Simulation summary

Compound, Space group, Method, Result
SrRuSn3, I4mm, OFR2, density of states within about 0.2 eV of the Fermi level 0.707 states/eV per atom
ScZrCu4Ga2, P-6m2, r²SCAN, density 7.271 g/cm³; mean distance to the nearest neighbour 2.555 Å; lattice constant a 4.178 Å; lattice constant c 8.003 Å; mean distance from the Cu site to its 11 nearest neighbours 2.676 Å
Au5In, P4/mmm, GGA-PBEsol, formation energy -0.06 eV per atom
K2TlPO4, I-42m, HSE, formation energy -1.95 eV per atom